Relaxed structures from a DFT study of these cases:
- the reaction Zn(HCOO)* + F* + HCOOH(g) → Zn(HCOO)2* + HF(g) at the added Zn atom (originally bonded to 5 F) on ZnF2(110) with one added ZnF2 unit
- the reaction Zn(HCOO)2* → Zn(HCOO)2(g) at the added Zn atom (originally bonded to 5 F) on ZnF2(110) with one added ZnF2 unit
- the reaction Zn* + 2 F* → ZnF2(g) at the added Zn atom (originally bonded to 5 F) on ZnF2(110) with one added ZnF2 unit
- the reaction Zn* + 2 F* + 2 HCOOH(g) → Zn(HCOO)2(g) + 2 HF(g) at the added Zn atom (originally bonded to 5 F) on ZnF2(110) with one added ZnF2 unit
- the etch reaction ZnF2(s) + 2 HCOOH(g) → Zn(HCOO)2(g) + 2 HF(g) of bulk ZnF2 (P42/mnm)
- the added Zn atom (originally bonded to 5 F) carrying 1 HCOO (the surface has 1 F fewer) on ZnF2(110) with one added ZnF2 unit
- the added Zn atom (originally bonded to 5 F) carrying 2 HCOO (the surface has 2 F fewer) on ZnF2(110) with one added ZnF2 unit

They can include metastable forms and reference structures, such as a clean host or a free molecule. Learned potentials proposed many of the starting structures, and made any amorphous part.

A slab (C2F96H2O4Zn49), relaxed in r2SCAN+rVV10 with the first 40 atoms held:
153
Lattice="13.2354 0 0 6.6177 12.4841 0 0 0 30" pbc="T T F"
F 0.038 0 6
F 6.654 0 6
F 6.655 3.121 6
F 13.273 3.121 6
F 6.655 6.242 6
F 13.272 6.242 6
F 6.656 9.364 6
F 13.272 9.363 6
F 4.474 1.561 6.997
F 11.092 1.561 6.997
F 4.474 4.682 6.997
F 11.091 4.682 6.997
F 4.474 7.803 6.997
F 11.091 7.803 6.997
F 11.091 10.924 6.997
F 17.709 10.924 6.997
Zn 6.56 1.561 7.133
Zn 13.178 1.561 7.133
Zn 6.56 4.682 7.133
Zn 13.178 4.682 7.133
Zn 6.56 7.803 7.133
Zn 13.178 7.803 7.133
Zn 6.56 10.924 7.133
Zn 13.178 10.924 7.133
F 2.024 1.561 7.246
F 8.642 1.561 7.245
F 8.642 4.682 7.246
F 15.259 4.682 7.246
F 8.642 7.803 7.246
F 15.259 7.803 7.245
F 8.642 10.924 7.246
F 15.259 10.924 7.246
Zn 3.267 0 7.312
Zn 9.885 0 7.311
Zn 3.267 3.121 7.311
Zn 9.884 3.121 7.311
Zn 9.884 6.242 7.312
Zn 16.502 6.242 7.311
Zn 9.884 9.363 7.312
Zn 16.502 9.363 7.311
F 6.458 3.12 8.55
F 13.086 9.356 8.548
F 13.078 12.48 8.545
F 13.083 0.006 8.565
F 13.084 3.129 8.563
F 6.454 6.242 8.552
F 13.08 6.245 8.557
F 6.465 9.368 8.56
F 10.012 0.004 9.265
F 3.379 3.091 9.272
F 10.038 3.119 9.259
F 3.379 6.236 9.264
F 10.05 6.268 9.255
F 10.027 9.396 9.284
F 16.608 9.358 9.265
F 10.008 12.463 9.295
F 7.948 1.579 10.413
F 7.934 4.682 10.413
F 7.927 7.796 10.444
F 14.557 10.929 10.438
Zn 6.611 0.02 10.519
F 1.313 1.559 10.475
Zn 6.615 3.13 10.55
Zn 3.304 4.666 10.538
Zn 9.926 4.679 10.514
F 14.545 4.686 10.461
Zn 13.226 6.23 10.548
F 14.547 7.786 10.476
Zn 13.23 9.369 10.519
F 7.936 10.934 10.498
Zn 3.305 1.529 10.615
Zn 9.926 1.561 10.562
Zn 13.239 3.111 10.565
Zn 6.609 6.243 10.55
F 5.282 7.799 10.644
Zn 9.924 7.832 10.571
Zn 16.542 7.797 10.553
Zn 6.62 9.366 10.559
Zn 16.543 10.926 10.553
F 18.519 10.927 10.646
Zn 19.847 12.483 10.572
F 5.301 1.577 10.663
F 11.907 1.572 10.668
F 5.285 4.676 10.651
F 11.924 4.68 10.698
F 11.938 7.795 10.709
Zn 9.928 10.949 10.7
F 11.935 10.927 10.685
F 9.845 3.13 11.849
F 9.828 6.202 11.789
F 9.845 0.001 11.861
F 3.191 3.146 11.857
F 16.447 6.236 11.853
F 9.817 9.334 11.883
F 16.457 9.36 11.852
F 3.263 0.049 11.965
F 6.835 0.083 12.502
F 6.673 6.212 12.548
F 6.643 9.358 12.55
F 13.492 9.371 12.53
F 0.047 0.031 12.574
F 13.378 3.119 12.59
F 6.783 3.15 12.555
F 13.426 6.18 12.619
F 11.274 7.713 13.647
F 11.302 10.836 13.584
Zn 9.947 6.243 13.734
Zn 9.986 0.012 13.812
Zn 3.327 3.116 13.804
Zn 9.965 3.128 13.797
Zn 3.356 6.245 13.794
Zn 13.271 7.828 13.81
Zn 16.576 9.377 13.797
Zn 13.282 11.002 13.798
F 4.631 1.62 13.863
F 11.217 1.594 13.927
F 4.564 4.671 13.913
F 11.228 4.702 13.942
F 8.684 7.713 13.862
F 4.549 7.812 13.939
Zn 9.911 9.357 13.907
F 8.712 10.953 13.896
Zn 6.677 1.607 13.966
Zn 13.317 1.562 14.025
Zn 6.662 4.696 13.985
Zn 13.29 4.659 13.98
Zn 6.658 7.81 13.972
Zn 6.691 10.938 13.988
F 17.806 10.934 13.95
F 2.14 1.598 14.15
F 8.764 1.557 14.119
F 8.762 4.673 14.1
F 15.322 7.807 14.111
F 15.342 10.922 14.082
Zn 10.062 12.449 14.059
F 15.345 4.726 14.174
F 6.624 3.142 15.141
F 6.551 6.251 15.121
F 6.607 9.367 15.113
F 13.176 9.411 15.087
F 13.223 12.478 15.061
F 13.193 0.007 15.151
F 13.203 3.16 15.179
O 13.13 6.375 15.263
F 10.173 8.896 15.76
O 10.465 11.882 15.912
C 12.8 6.465 16.491
Zn 11.839 9.288 16.558
C 11.304 11.975 16.83
H 12.851 5.531 17.068
O 12.433 7.491 17.092
H 4.932 0.476 17.248
O 11.9 10.997 17.38

A slab (C2F96H2O4Zn49), relaxed in r2SCAN+rVV10 with the first 40 atoms held:
153
Lattice="13.2354 0 0 6.6177 12.4841 0 0 0 30" pbc="T T F"
F 0.038 0 6
F 6.654 0 6
F 6.655 3.121 6
F 13.273 3.121 6
F 6.655 6.242 6
F 13.272 6.242 6
F 6.656 9.364 6
F 13.272 9.363 6
F 4.474 1.561 6.997
F 11.092 1.561 6.997
F 4.474 4.682 6.997
F 11.091 4.682 6.997
F 4.474 7.803 6.997
F 11.091 7.803 6.997
F 11.091 10.924 6.997
F 17.709 10.924 6.997
Zn 6.56 1.561 7.133
Zn 13.178 1.561 7.133
Zn 6.56 4.682 7.133
Zn 13.178 4.682 7.133
Zn 6.56 7.803 7.133
Zn 13.178 7.803 7.133
Zn 6.56 10.924 7.133
Zn 13.178 10.924 7.133
F 2.024 1.561 7.246
F 8.642 1.561 7.245
F 8.642 4.682 7.246
F 15.259 4.682 7.246
F 8.642 7.803 7.246
F 15.259 7.803 7.245
F 8.642 10.924 7.246
F 15.259 10.924 7.246
Zn 3.267 0 7.312
Zn 9.885 0 7.311
Zn 3.267 3.121 7.311
Zn 9.884 3.121 7.311
Zn 9.884 6.242 7.312
Zn 16.502 6.242 7.311
Zn 9.884 9.363 7.312
Zn 16.502 9.363 7.311
F 13.071 3.133 8.542
F 13.082 6.228 8.54
F 6.468 0.004 8.558
F 13.085 0.009 8.56
F 6.466 3.12 8.557
F 6.47 6.241 8.559
F 6.468 9.363 8.559
F 13.086 9.357 8.552
F 10.004 0.032 9.266
F 3.364 3.12 9.265
F 10.024 3.134 9.283
F 3.359 6.236 9.266
F 10.021 6.245 9.281
F 9.999 9.348 9.281
F 16.621 9.363 9.261
F 10.002 12.462 9.269
F 1.312 1.557 10.431
F 14.553 7.804 10.438
F 14.555 10.935 10.424
Zn 3.3 1.55 10.542
F 7.932 1.57 10.479
Zn 13.22 3.095 10.505
F 7.926 4.671 10.484
F 14.539 4.673 10.502
Zn 13.218 6.259 10.499
F 7.927 7.804 10.499
Zn 13.228 9.383 10.547
F 7.924 10.923 10.466
Zn 16.536 10.929 10.534
Zn 6.61 0.006 10.562
F 5.28 1.557 10.644
Zn 9.917 1.579 10.604
Zn 6.601 3.121 10.56
Zn 3.301 4.678 10.554
F 5.274 4.675 10.625
Zn 9.922 4.674 10.6
Zn 6.611 6.24 10.556
F 5.277 7.801 10.628
Zn 9.921 7.826 10.648
Zn 16.537 7.805 10.555
Zn 6.604 9.362 10.562
Zn 9.917 10.909 10.597
F 18.516 10.932 10.635
Zn 19.845 12.472 10.571
F 11.913 1.556 10.667
F 11.946 4.676 10.733
F 11.929 7.81 10.654
F 11.912 10.931 10.656
F 9.862 6.219 11.847
F 16.462 12.457 11.844
F 3.197 0.032 11.861
F 3.225 3.118 11.86
F 9.889 3.109 11.922
F 16.468 6.238 11.862
F 9.857 9.418 11.914
F 16.456 9.36 11.857
F 13.421 3.014 12.538
F 6.577 6.225 12.548
F 13.479 6.289 12.525
F 13.457 9.419 12.54
F 0.12 0 12.584
F 6.642 3.103 12.561
F 6.607 9.403 12.557
F 13.33 12.478 12.564
F 11.31 7.8 13.513
Zn 13.387 4.66 13.617
F 8.641 7.841 13.731
Zn 3.376 3.105 13.804
F 11.297 4.727 13.832
Zn 3.377 6.243 13.804
Zn 9.897 6.319 13.83
Zn 16.534 9.356 13.806
Zn 9.913 12.481 13.813
Zn 16.579 12.454 13.792
F 11.219 1.528 13.864
Zn 9.897 3.094 13.944
F 8.717 4.699 13.885
Zn 13.26 7.834 13.881
F 11.203 10.96 13.888
F 4.554 1.532 13.958
Zn 6.654 1.542 13.987
F 8.711 1.467 14.005
Zn 13.243 1.565 14.018
F 4.568 4.674 14.002
Zn 6.679 4.685 13.976
F 4.546 7.823 13.975
Zn 6.643 7.823 13.959
Zn 9.991 9.336 13.976
Zn 6.661 10.933 14.013
Zn 13.249 10.923 14.008
F 17.803 10.913 13.953
F 15.353 4.676 14.056
F 15.317 7.75 14.115
F 15.34 10.893 14.136
F 8.719 10.962 14.109
F 2.08 1.619 14.154
F 6.636 3.116 15.117
F 13.066 3.338 15.113
F 13.171 6.106 15.138
F 6.641 6.258 15.112
F 13.167 9.302 15.116
F 6.606 9.365 15.138
F 13.187 0.036 15.17
F 13.211 12.475 15.153
O 10.446 6.503 15.775
O 10.117 3.268 15.933
Zn 11.807 4.937 15.92
O 10.182 8.74 15.897
C 10.469 7.643 16.38
C 10.492 3.238 17.131
H 10.77 7.604 17.437
O 11.386 4.008 17.577
H 10.022 2.531 17.824

A slab (C2F96H2O4Zn49), relaxed in r2SCAN+rVV10 with the first 40 atoms held:
153
Lattice="13.2354 0 0 6.6177 12.4841 0 0 0 30" pbc="T T F"
F 0.038 0 6
F 6.654 0 6
F 6.655 3.121 6
F 13.273 3.121 6
F 6.655 6.242 6
F 13.272 6.242 6
F 6.656 9.364 6
F 13.272 9.363 6
F 4.474 1.561 6.997
F 11.092 1.561 6.997
F 4.474 4.682 6.997
F 11.091 4.682 6.997
F 4.474 7.803 6.997
F 11.091 7.803 6.997
F 11.091 10.924 6.997
F 17.709 10.924 6.997
Zn 6.56 1.561 7.133
Zn 13.178 1.561 7.133
Zn 6.56 4.682 7.133
Zn 13.178 4.682 7.133
Zn 6.56 7.803 7.133
Zn 13.178 7.803 7.133
Zn 6.56 10.924 7.133
Zn 13.178 10.924 7.133
F 2.024 1.561 7.246
F 8.642 1.561 7.245
F 8.642 4.682 7.246
F 15.259 4.682 7.246
F 8.642 7.803 7.246
F 15.259 7.803 7.245
F 8.642 10.924 7.246
F 15.259 10.924 7.246
Zn 3.267 0 7.312
Zn 9.885 0 7.311
Zn 3.267 3.121 7.311
Zn 9.884 3.121 7.311
Zn 9.884 6.242 7.312
Zn 16.502 6.242 7.311
Zn 9.884 9.363 7.312
Zn 16.502 9.363 7.311
F 13.082 6.257 8.54
F 13.071 9.351 8.542
F 6.468 3.122 8.559
F 13.086 3.128 8.552
F 6.47 6.244 8.559
F 6.466 9.364 8.558
F 13.085 12.476 8.559
F 19.703 12.48 8.558
F 10.002 0.023 9.268
F 3.385 3.122 9.261
F 9.999 3.137 9.281
F 3.359 6.249 9.266
F 10.021 6.239 9.281
F 10.024 9.351 9.284
F 16.6 9.365 9.265
F 10.004 12.451 9.266
F 1.319 1.55 10.423
F 14.553 4.682 10.439
F 14.547 10.928 10.43
Zn 3.301 1.555 10.533
F 7.925 1.561 10.466
Zn 13.228 3.102 10.546
F 7.927 4.681 10.5
Zn 13.218 6.226 10.499
F 7.926 7.813 10.485
F 14.539 7.812 10.501
Zn 13.219 9.39 10.505
F 7.932 10.914 10.482
Zn 16.535 10.935 10.543
Zn 6.61 0.012 10.57
F 5.28 1.552 10.634
Zn 9.917 1.576 10.597
Zn 6.604 3.122 10.562
Zn 3.302 4.68 10.555
F 5.276 4.684 10.629
Zn 9.922 4.66 10.648
Zn 6.61 6.245 10.556
F 5.274 7.809 10.626
Zn 9.922 7.812 10.601
Zn 16.536 7.807 10.554
Zn 6.6 9.363 10.561
Zn 9.917 10.905 10.607
F 18.515 10.927 10.644
Zn 19.846 12.479 10.562
F 11.911 1.553 10.655
F 11.928 4.675 10.654
F 11.945 7.809 10.733
F 11.913 10.93 10.667
F 3.227 0.029 11.843
F 9.862 6.267 11.849
F 3.22 3.124 11.857
F 9.857 3.068 11.913
F 16.467 6.247 11.861
F 9.892 9.373 11.926
F 16.46 9.366 11.86
F 16.432 12.453 11.86
F 13.456 3.066 12.538
F 13.477 6.199 12.525
F 6.579 6.259 12.549
F 13.418 9.47 12.536
F 0.094 0.008 12.564
F 6.739 0.001 12.584
F 6.605 3.081 12.557
F 6.64 9.379 12.561
F 11.309 4.685 13.513
Zn 13.391 7.827 13.617
F 8.64 4.642 13.73
Zn 3.342 0.03 13.793
Zn 9.911 0.004 13.812
Zn 3.3 3.128 13.806
Zn 3.376 6.242 13.803
Zn 9.893 6.165 13.832
F 11.297 7.757 13.849
Zn 16.615 9.38 13.804
F 11.202 1.523 13.886
Zn 13.259 4.649 13.878
F 8.719 7.787 13.893
F 11.22 10.959 13.86
F 4.566 1.572 13.954
Zn 6.66 1.551 14.013
Zn 13.248 1.562 14.007
Zn 9.992 3.147 13.975
F 4.546 4.662 13.976
Zn 6.642 4.661 13.959
F 4.569 7.809 14.001
Zn 6.679 7.8 13.978
Zn 9.9 9.392 13.951
Zn 6.654 10.944 13.987
Zn 13.243 10.921 14.02
F 8.708 11.018 13.995
F 17.79 10.953 13.957
F 8.719 1.523 14.108
F 2.104 1.592 14.137
F 15.316 4.735 14.112
F 15.355 7.81 14.057
F 15.316 10.864 14.153
F 6.605 3.119 15.138
F 13.165 3.183 15.114
F 6.642 6.226 15.112
F 13.177 6.375 15.138
F 13.069 9.149 15.11
F 6.632 9.37 15.117
F 13.207 0.011 15.152
F 13.188 12.449 15.171
O 10.445 5.977 15.775
O 10.183 3.74 15.896
Zn 11.811 7.536 15.919
O 10.095 9.27 15.943
C 10.471 4.836 16.38
C 10.488 9.258 17.132
H 10.773 4.874 17.436
O 11.378 8.468 17.554
H 10.038 9.951 17.851

A slab (C2F96H2O4Zn49), relaxed in r2SCAN+rVV10 with the first 40 atoms held:
153
Lattice="13.2354 0 0 6.6177 12.4841 0 0 0 30" pbc="T T F"
F 0.038 0 6
F 6.654 0 6
F 6.655 3.121 6
F 13.273 3.121 6
F 6.655 6.242 6
F 13.272 6.242 6
F 6.656 9.364 6
F 13.272 9.363 6
F 4.474 1.561 6.997
F 11.092 1.561 6.997
F 4.474 4.682 6.997
F 11.091 4.682 6.997
F 4.474 7.803 6.997
F 11.091 7.803 6.997
F 11.091 10.924 6.997
F 17.709 10.924 6.997
Zn 6.56 1.561 7.133
Zn 13.178 1.561 7.133
Zn 6.56 4.682 7.133
Zn 13.178 4.682 7.133
Zn 6.56 7.803 7.133
Zn 13.178 7.803 7.133
Zn 6.56 10.924 7.133
Zn 13.178 10.924 7.133
F 2.024 1.561 7.246
F 8.642 1.561 7.245
F 8.642 4.682 7.246
F 15.259 4.682 7.246
F 8.642 7.803 7.246
F 15.259 7.803 7.245
F 8.642 10.924 7.246
F 15.259 10.924 7.246
Zn 3.267 0 7.312
Zn 9.885 0 7.311
Zn 3.267 3.121 7.311
Zn 9.884 3.121 7.311
Zn 9.884 6.242 7.312
Zn 16.502 6.242 7.311
Zn 9.884 9.363 7.312
Zn 16.502 9.363 7.311
F 13.09 3.127 8.549
F 13.085 0.002 8.553
F 6.477 3.115 8.564
F 6.472 6.241 8.559
F 13.089 6.247 8.552
F 6.474 9.366 8.553
F 13.095 9.358 8.557
F 13.09 12.478 8.561
F 3.385 0.03 9.271
F 9.981 0.005 9.261
F 3.35 3.142 9.296
F 9.993 3.119 9.267
F 3.337 6.209 9.284
F 10.016 6.247 9.265
F 16.589 9.341 9.257
F 10.013 9.369 9.263
F 1.304 1.546 10.48
F 7.929 1.555 10.478
Zn 13.217 3.102 10.528
F 7.936 4.682 10.462
F 14.527 4.681 10.545
Zn 13.208 6.237 10.526
F 7.941 7.802 10.453
F 14.518 7.807 10.55
Zn 13.218 9.377 10.55
F 7.936 10.926 10.452
Zn 9.917 10.937 10.537
F 14.528 10.93 10.495
Zn 16.533 10.931 10.52
Zn 6.594 0.012 10.565
F 11.888 1.54 10.614
Zn 3.296 1.588 10.615
Zn 9.909 1.565 10.567
Zn 6.601 3.124 10.575
Zn 9.91 4.682 10.556
F 11.895 4.673 10.622
Zn 6.593 6.241 10.56
F 5.298 7.815 10.631
Zn 9.915 7.808 10.554
Zn 16.536 7.777 10.571
Zn 6.612 9.362 10.555
F 18.522 10.919 10.631
Zn 19.837 12.475 10.555
F 5.29 1.561 10.66
Zn 3.293 4.654 10.7
F 5.291 4.672 10.662
F 11.904 7.824 10.656
F 11.906 10.925 10.651
F 16.454 9.407 11.793
F 9.864 3.127 11.87
F 9.881 6.249 11.862
F 16.541 6.273 11.879
F 9.874 9.367 11.859
F 9.884 12.453 11.861
F 16.458 12.482 11.856
F 3.241 3.066 11.962
F 13.205 3.037 12.519
F 6.779 6.246 12.546
F 13.125 6.238 12.546
F 6.685 0.005 12.593
F 6.767 3.094 12.575
F 6.782 9.384 12.551
F 13.218 9.432 12.621
F 6.671 12.452 12.562
F 15.237 4.777 13.678
F 4.623 7.896 13.724
Zn 16.581 9.366 13.737
Zn 9.944 0 13.806
Zn 9.913 3.116 13.823
F 4.597 4.634 13.775
Zn 13.258 4.607 13.823
Zn 9.937 6.232 13.808
Zn 13.266 7.781 13.826
F 15.267 7.891 13.775
Zn 9.92 9.357 13.803
Zn 9.967 12.482 13.811
Zn 3.424 6.245 13.897
F 17.794 10.938 13.924
F 2.059 1.484 14.008
F 4.56 1.525 14.008
Zn 13.255 1.52 13.984
Zn 6.614 1.558 14.031
F 11.169 1.576 13.972
Zn 6.612 4.665 13.986
F 11.195 4.688 13.985
Zn 6.642 7.8 13.97
F 11.214 7.8 14.013
Zn 6.651 10.914 13.989
F 11.207 10.873 14.035
Zn 13.265 10.948 13.987
F 8.715 1.532 14.099
Zn 3.246 3.152 14.06
F 8.732 4.677 14.1
F 8.75 7.793 14.097
F 8.744 10.931 14.092
F 15.332 10.907 14.111
F 13.265 3.132 15.089
F 6.574 6.242 15.102
F 13.334 6.202 15.119
F 6.623 9.356 15.123
F 6.632 3.116 15.155
F 13.239 12.445 15.188
F 19.79 12.464 15.15
O 13.342 9.238 15.277
F 16.475 6.661 15.765
O 2.917 3.67 15.936
Zn 14.766 6.328 16.506
C 13.785 9.157 16.471
C 2.053 3.624 16.834
O 14.214 8.138 17.041
H 13.775 10.093 17.047
H 1.78 2.655 17.273
O 14.695 4.625 17.343

A slab (C2F96H2O4Zn49), relaxed in r2SCAN+rVV10 with the first 40 atoms held:
153
Lattice="13.2354 0 0 6.6177 12.4841 0 0 0 30" pbc="T T F"
F 0.038 0 6
F 6.654 0 6
F 6.655 3.121 6
F 13.273 3.121 6
F 6.655 6.242 6
F 13.272 6.242 6
F 6.656 9.364 6
F 13.272 9.363 6
F 4.474 1.561 6.997
F 11.092 1.561 6.997
F 4.474 4.682 6.997
F 11.091 4.682 6.997
F 4.474 7.803 6.997
F 11.091 7.803 6.997
F 11.091 10.924 6.997
F 17.709 10.924 6.997
Zn 6.56 1.561 7.133
Zn 13.178 1.561 7.133
Zn 6.56 4.682 7.133
Zn 13.178 4.682 7.133
Zn 6.56 7.803 7.133
Zn 13.178 7.803 7.133
Zn 6.56 10.924 7.133
Zn 13.178 10.924 7.133
F 2.024 1.561 7.246
F 8.642 1.561 7.245
F 8.642 4.682 7.246
F 15.259 4.682 7.246
F 8.642 7.803 7.246
F 15.259 7.803 7.245
F 8.642 10.924 7.246
F 15.259 10.924 7.246
Zn 3.267 0 7.312
Zn 9.885 0 7.311
Zn 3.267 3.121 7.311
Zn 9.884 3.121 7.311
Zn 9.884 6.242 7.312
Zn 16.502 6.242 7.311
Zn 9.884 9.363 7.312
Zn 16.502 9.363 7.311
F 13.075 3.127 8.55
F 13.085 6.23 8.546
F 6.467 0.004 8.559
F 13.083 0.011 8.553
F 6.464 3.119 8.558
F 6.467 6.24 8.557
F 6.464 9.365 8.557
F 13.084 9.359 8.554
F 10.012 0.037 9.27
F 3.366 3.119 9.264
F 10.027 3.129 9.288
F 3.364 6.241 9.266
F 10.021 6.238 9.276
F 10.008 9.349 9.275
F 16.62 9.366 9.263
F 9.999 12.466 9.266
F 14.554 7.804 10.439
F 14.555 10.933 10.424
F 1.307 1.562 10.454
Zn 3.301 1.553 10.539
F 7.937 1.569 10.474
Zn 13.22 3.107 10.524
Zn 3.3 4.683 10.549
F 7.927 4.67 10.479
F 14.541 4.673 10.488
Zn 13.222 6.256 10.515
F 7.923 7.806 10.487
F 7.925 10.919 10.45
Zn 16.535 10.933 10.539
Zn 6.61 12.469 10.545
Zn 6.615 0.007 10.563
F 5.281 1.556 10.648
Zn 9.922 1.58 10.619
Zn 6.604 3.119 10.56
F 5.274 4.673 10.627
Zn 9.922 4.664 10.611
Zn 6.61 6.238 10.552
F 5.275 7.801 10.63
Zn 9.921 7.821 10.624
Zn 16.536 7.808 10.558
Zn 6.602 9.361 10.561
Zn 13.229 9.38 10.551
Zn 9.92 10.91 10.587
F 18.515 10.932 10.632
F 11.921 1.556 10.69
F 11.941 4.678 10.726
F 11.93 7.808 10.661
F 11.915 10.933 10.662
F 3.2 0.027 11.847
F 9.85 6.229 11.829
F 3.213 3.123 11.853
F 9.891 3.105 11.942
F 16.459 6.237 11.864
F 9.849 9.412 11.895
F 16.455 9.363 11.861
F 16.457 12.457 11.857
F 6.574 6.226 12.543
F 13.497 6.278 12.54
F 13.457 9.406 12.545
F 6.658 3.1 12.559
F 13.409 3.059 12.574
F 6.604 9.396 12.56
F 6.751 12.442 12.558
F 13.362 12.481 12.565
F 11.285 7.801 13.532
Zn 13.342 4.68 13.72
F 8.627 7.847 13.732
Zn 3.384 3.103 13.789
F 11.309 4.776 13.786
Zn 3.349 6.239 13.806
Zn 9.88 6.326 13.81
Zn 16.533 9.356 13.811
Zn 9.961 12.472 13.794
Zn 16.587 12.464 13.809
F 4.583 1.541 13.93
F 11.245 1.515 13.856
Zn 13.279 1.472 13.914
F 8.706 4.723 13.856
Zn 13.245 7.82 13.896
Zn 9.977 9.345 13.942
F 11.219 10.949 13.857
Zn 6.679 1.543 13.994
Zn 9.924 3.119 13.98
F 4.555 4.679 13.98
Zn 6.677 4.68 13.973
F 4.536 7.817 13.967
Zn 6.628 7.802 13.955
Zn 6.668 10.89 14.025
Zn 13.264 10.916 14.004
F 17.81 10.908 13.959
F 8.738 1.488 14.073
F 2.123 1.582 14.125
F 15.334 4.663 14.108
F 15.311 7.749 14.136
F 15.349 10.898 14.144
F 8.729 10.968 14.086
F 6.615 3.119 15.116
F 13.066 6.13 15.141
F 6.619 6.246 15.114
F 13.157 9.302 15.118
F 13.198 12.469 15.146
F 13.227 0 15.164
O 13.222 3.117 15.184
F 6.611 9.332 15.153
F 10.308 3.55 15.83
O 10.337 6.587 15.824
O 10.14 8.828 15.892
Zn 11.521 5.042 16.024
C 10.392 7.744 16.408
C 13.26 3.129 16.458
H 13.759 2.29 16.958
O 12.757 4.031 17.157
H 10.679 7.719 17.468
